Crystal	Space group	Case	Functional	Minimum Si–Si separation [Å]
B11SiAs2	C2/m	dopants on nearby sites	DFT (r2SCAN)	2.210
Ga2Al6SiN7	Pm	pair in the far arrangement	DFT (PBEsol)	4.635
In5SiGa2Te2Se6	Cm	middle pair	r²SCAN+D3(BJ)	4.141